rev-vdW-DF2 predicts that the band of the O-H stretch of weakly hydrogen-bonded OH bonded to Si (the higher in wavenumber of 2 such; 2 modes per cell) at the reacting site before the step O-HfCl3* + N2H4 → O-HfCl2(NHNH2)* + HCl (earlier: HfCl4 binds at O-H and loses Cl as HCl) on hydroxylated α-cristobalite SiO2(101) (single silanols, 4.9 OH/nm²) (1.6 nm² cell) has an average length of the stretching bonds of 0.974 Å.
rev-vdW-DF2 gives the band of the Ge-Si stretch of SiH3 bonded to Ge (mixed with the motion of the slab's own bonds; one mode per cell) at the reacting site after the step Si2H6(g) → SiH3* + SiH3* (at neighbouring atoms of two dimers in one row (bare Si and bare Ge)) on otherwise H-terminated Si(001)-2×1 (2.4 nm² cell) (remark: the product may have lower forms) an average length of the stretching bonds of 2.389 Å.